Calculated properties

## SiGe cluster model GeH(SiH3)2-H undergoing Ge-H oxidation by H2O2 in water, oxidation by a one-step mechanism, 1 mol dm⁻³ etchant, 3 explicit water molecules added
B3LYP-D4/C-PCM results
remark: this method missed its lab check; B3LYP-D4 and ωB97M-V disagree, so the saddle may be misplaced; ωB97M-V's barriers for Ge and SiGe are far above those from measured etch rates
Gibbs free energy rise ΔG (25 °C, between the two barrier-defining points of ωB97M-V): 117.4 kJ/mol

## aqueous cleavage of the Si-H bond of Si(OSiH3)3-H (a cluster model of silicon's native oxide) by HF with HCl, associative route in 1 M pre-associated etchant with 3 extra explicit solvent waters
B3LYP-D4/C-PCM results
remark: this method missed its lab check
Gibbs free energy rise ΔG (25 °C, between the two barrier-defining points of ωB97M-V): 111.7 kJ/mol

## reaction of H3O⁺(aq) with the InSb model cluster In(OH)2(H2O)-SbH2 that hydrolyzes the In–Sb bond, hydrolysis reaction, 3 additional explicit waters, etchant concentration 1 mol/L
B3LYP-D4/C-PCM results
remark: this method missed its lab check; the metal has fewer neighbors than in many solids, so may react far more easily than its film; the metal may hold too few waters; ωB97M-V's barriers on metals are below measured ones
Gibbs free energy rise ΔG (25 °C, between the two barrier-defining points of ωB97M-V): 131.5 kJ/mol

## aqueous-phase Si–H scission by OH⁻ in the Si(SiH3)2(OH)-H cluster model of Si, 3 additional explicit water molecules, 1 M etchant, associative mechanism
B3LYP-D4/C-PCM results
remark: this method missed its lab check
Gibbs free energy rise ΔG (25 °C, between the two barrier-defining points of ωB97M-V): 66.4 kJ/mol

## aqueous cleavage of the Si-F bond of Si(OH)3-F by HO2⁻ (keeping its O-O bond), 3 additional explicit water molecules, 1 M etchant, associative mechanism
B3LYP-D4/C-PCM results
remark: this method missed its lab check
Gibbs free energy rise ΔG (25 °C, between the two barrier-defining points of ωB97M-V): 40.3 kJ/mol

## aqueous-phase breaking of the Ge-H bond of GeF3-H by the F⁻ ion, 3 additional explicit water molecules, 1 M etchant, associative mechanism
B3LYP-D4/C-PCM results
remark: this method missed its lab check; ωB97M-V's barriers for Ge and SiGe are far above those from measured etch rates
Gibbs free energy rise ΔG (25 °C, between the two barrier-defining points of ωB97M-V): 102.1 kJ/mol

## the aqueous cleavage of the Si-H bond of SiH2(SiH3)-H (a cluster model of silicon) by F⁻, 3 further explicit waters, etchant at 1 mol/L, associative path
B3LYP-D4/C-PCM results
remark: this method missed its lab check
Gibbs free energy rise ΔG (25 °C, between the two barrier-defining points of ωB97M-V): 122.4 kJ/mol

## the aqueous cleavage of the Si-O bond of Si(OSiH3)2(CH3)-OSiH3 (a cluster model of a low-k organosilicate) by HF with acetic acid, 3 further explicit waters, etchant at 1 mol/L, its parts already together, associative path
B3LYP-D4/C-PCM results
remark: this method missed its lab check
Gibbs free energy rise ΔG (25 °C, between the two barrier-defining points of ωB97M-V): 74.4 kJ/mol

## Si–Br cleavage through HF-assisted water attack on SiH3-Br in aqueous solution, 3 additional explicit water molecules, 1 M etchant, associative mechanism
B3LYP-D4/C-PCM results
remark: this method missed its lab check; rough, as its top isn't a saddle
Gibbs free energy rise ΔG (25 °C, between the two barrier-defining points of ωB97M-V): 34.3 kJ/mol

## aqueous GaF2(H2O)-OGa(OH)2(H2O) + H3PO4 reaction (Ga–O cleavage, Ga2O3 cluster model), with 3 extra explicit water molecules and 1 M etchant, route where the new group first attaches to the metal
B3LYP-D4/C-PCM results
remark: this method missed its lab check; the metal has fewer neighbors than in many solids, so may react far more easily than its film; the metal may hold too few waters; ωB97M-V's barriers on metals are below measured ones; forms with a further bridge, which can be much lower, were left out
Gibbs free energy rise ΔG (25 °C, between the two barrier-defining points of ωB97M-V): 35.1 kJ/mol

## breaking of the Ge-O bond in a cluster model of GeO2, GeCl3-OGeH3, on reaction with HF2⁻ in the aqueous phase, 3 additional explicit water molecules, 1 M etchant, associative mechanism
B3LYP-D4/C-PCM results
remark: this method missed its lab check; rough, as its top isn't a saddle
Gibbs free energy rise ΔG (25 °C, between the two barrier-defining points of ωB97M-V): 42.0 kJ/mol

## cleavage of the Si-N bond in Si(NH2)3-NHSiH3 (Si3N4 cluster model) by aqueous HF in the presence of H3PO4, associative route in 1 M pre-associated etchant with 3 extra explicit solvent waters
B3LYP-D4/C-PCM results
remark: this method missed its lab check; probably overstates the barrier, as another protonated group would leave first; ωB97M-V's Si-N barriers are far below those from measured etch rates
Gibbs free energy rise ΔG (25 °C, between the two barrier-defining points of ωB97M-V): 88.0 kJ/mol

## Ge(GeH3)F2-H + CH3CO3H reaction (Ge–H oxidation in water, Ge cluster model), oxidation by a one-step mechanism, 1 mol dm⁻³ etchant, 3 explicit water molecules added
B3LYP-D4/C-PCM results
remark: this method missed its lab check; B3LYP-D4 and ωB97M-V disagree, so the saddle may be misplaced; ωB97M-V's barriers for Ge and SiGe are far above those from measured etch rates
Gibbs free energy rise ΔG (25 °C, between the two barrier-defining points of ωB97M-V): 91.3 kJ/mol

## the aqueous oxidation of the Si-Si bond of SiH2(OH)-SiH2BH3⁻ (a cluster model of boron-doped silicon) by HO2⁻, 3 further explicit waters, etchant at 1 mol/L, multistep oxidation
B3LYP-D4/C-PCM results
remark: this method missed its lab check; continuum solvation is poor at so high a charge
Gibbs free energy rise ΔG (25 °C, between the two barrier-defining points of ωB97M-V): 50.3 kJ/mol

## HF-mediated Si–O bond hydrolysis in Si(OSiH3)F2–OSiH3 (SiO2 cluster model) in water, 3 additional explicit water molecules, 1 M etchant, associative mechanism
B3LYP-D4/C-PCM results
remark: this method missed its lab check
Gibbs free energy rise ΔG (25 °C, between the two barrier-defining points of ωB97M-V): 62.6 kJ/mol

## aqueous reaction of water with the GaP model cluster Ga(OH)2(H2O)-PH2 that breaks the Ga–P bond, model with 2 extra explicit waters, bond hydrolysis in pure water
B3LYP-D4/C-PCM results
remark: this method missed its lab check; the metal has fewer neighbors than in many solids, so may react far more easily than its film; the metal may hold too few waters; ωB97M-V's barriers on metals are below measured ones
Gibbs free energy rise ΔG (25 °C, between the two barrier-defining points of ωB97M-V): 59.3 kJ/mol